Calculated properties

When H2 adsorbed on a-HfO2 surface terminated by OH (6.7 nm⁻²), with Ru(PhEt)(Et-chd) anchored through Ru to the O of a surface O-H group whose H has moved to the Et-chd ligand (1.19 nm² supercell, gas pressure 10 Pa) is calculated with transition-state theory on rev-vdW-DF2//r2SCAN+rVV10 (remark: not checked against measurements; one patch of a glass that a learned potential made; the precursor's own reaction is doubtful), the log10 of the equilibrium site occupancy (fraction of sites) by the intact molecule at 250 °C, neglecting reactions is -7.6.